Simulation summary

gas-phase abstraction W((CH3)3CN)2(N(CH3)2)2 + CH3 → W((CH3)3CN)2(CH3NCH2)(N(CH3)2) + CH4
functional: ωB97M-V//ωB97X-D3(BJ)
remark: this method missed its lab check on activation energies
enthalpy barrier at 298 K with respect to the free reactants on the doublet potential energy surface: 32.5 kJ mol⁻¹

gas-phase protonolysis CpIn + CH₃SH → In(CH₃S) + CpH
functional: r²SCAN-D4//ωB97X-D3(BJ)
remark: the same calculation in ωB97M-V missed its lab check on activation energies; the saddle lies below the separated products
Δ‡H at 298 K (singlet PES, referenced to separated reactants): 36.5 kJ mol⁻¹

the gas-phase protolysis WOCl3I + HI → WOCl2I2 + HCl
functional: CCSD(T)//ωB97X-D3(BJ)
remark: the same calculation in ωB97M-V missed its lab check on activation energies; its basis overbinds saddles with such heavy atoms, so the barrier is probably too low
Δ‡H at 298 K (singlet PES, referenced to separated reactants): 39.1 kJ mol⁻¹

gas-phase protonolysis Si(CH₃)₃(N(CH₃)₂) + PH₃ → CH₃N(CH₃)Si(CH₃)₂PH₂ + CH₄
functional: PW6B95-D3(BJ)//ωB97X-D3(BJ)
remark: the same calculation in ωB97M-V missed its lab check on activation energies
Δ‡H at 298 K (singlet PES, referenced to separated reactants): 252.2 kJ mol⁻¹

vapor-phase HF addition to RuOF₄ producing Ru(OH)F₅
functional: PW6B95-D3(BJ)//ωB97X-D3(BJ)
remark: not checked against measurements; spin-contaminated
ΔH‡(298 K) relative to separated reactants on the triplet surface: 122.8 kJ mol⁻¹

gas-phase reaction between Si(CH₃)₄ and CF₃ yielding Si(CH₂)(CH₃)₃ and CHF₃ by abstraction
functional: ωB97M-V//ωB97X-D3(BJ)
remark: this method missed its lab check on activation energies
enthalpy barrier at 298 K with respect to the free reactants on the doublet potential energy surface: 31.9 kJ mol⁻¹

gas-phase ligand exchange Rh(hfac)(CO)2 + SiH2I2 → RhI(CO)2 + SiH2IOC(CF3)(CHC(CF3)(O)), hfac: hexafluoroacetylacetonate
functional: ωB97M-V//ωB97X-D3(BJ)
remark: not checked against measurements; the saddle lies below the separated products
Δ‡H at 298 K (singlet PES, referenced to separated reactants): 65.6 kJ mol⁻¹

gas-phase protolysis MoCp2Cl2 + HCl → MoCpCl3 + CpH
functional: PW6B95-D3(BJ)//ωB97X-D3(BJ)
remark: the same calculation in ωB97M-V missed its lab check on activation energies; part of the path wasn't followed, so the barrier may be higher
ΔH‡(298 K) relative to separated reactants on the triplet surface: 128.7 kJ mol⁻¹

protolytic elimination of CH₄ from Ta(CH₃)₃Cl₂ + CH₃SH to form Ta(CH₃S)(CH₃)₂Cl₂ in the gas phase
functional: PW6B95-D3(BJ)//ωB97X-D3(BJ)
remark: the same calculation in ωB97M-V missed its lab check on activation energies
Δ‡H at 298 K (singlet PES, referenced to separated reactants): 50.8 kJ mol⁻¹

protolytic elimination of HCl from YCl₃ + HCOOH to form Y(HCOO)Cl₂ in the gas phase
functional: ωB97M-V//ωB97X-D3(BJ)
remark: this method missed its lab check on activation energies; the saddle lies below the separated products
Δ‡H at 298 K (singlet PES, referenced to separated reactants): -77.1 kJ mol⁻¹

gas-phase protolysis TaH3Cp2 + HCl → TaH2Cp2Cl + H2
functional: ωB97M-V//ωB97X-D3(BJ)
remark: this method missed its lab check on activation energies
Δ‡H at 298 K (singlet PES, referenced to separated reactants): 67.4 kJ mol⁻¹

vapor-phase N₂H₄ addition to RuOF₄ producing Ru(NH₂NH)(OH)F₄
functional: PW6B95-D3(BJ)//ωB97X-D3(BJ)
remark: not checked against measurements; spin-contaminated
Δ‡H at 298 K (singlet PES, referenced to separated reactants): 2.3 kJ mol⁻¹

the gas-phase abstraction SiF4 + GeH3 → SiF3 + GeH3F
functional: ωB97M-V//ωB97X-D3(BJ)
remark: this method missed its lab check on activation energies
enthalpy barrier at 298 K with respect to the free reactants on the doublet potential energy surface: 164.2 kJ mol⁻¹

protolytic elimination of HCl from W(OH)Cl₄ + H₂O to form W(OH)₂Cl₃ in the gas phase
functional: r²SCAN-D4//ωB97X-D3(BJ)
remark: the same calculation in ωB97M-V missed its lab check on activation energies; the saddle lies below the separated products; strong spin-orbit coupling is left out
enthalpy barrier at 298 K with respect to the free reactants on the doublet potential energy surface: -11.2 kJ mol⁻¹

vapor-phase HF addition to WOCl₄ producing W(OH)Cl₄F
functional: PW6B95-D3(BJ)//ωB97X-D3(BJ)
remark: not checked against measurements
Δ‡H at 298 K (singlet PES, referenced to separated reactants): 74.2 kJ mol⁻¹

silyl-transfer reaction WO₂Cl₂ + SiHCl₃ → WO₂(SiCl₃)Cl + HCl in the gas phase
functional: PW6B95-D3(BJ)//ωB97X-D3(BJ)
remark: not checked against measurements
Δ‡H at 298 K (singlet PES, referenced to separated reactants): 175.9 kJ mol⁻¹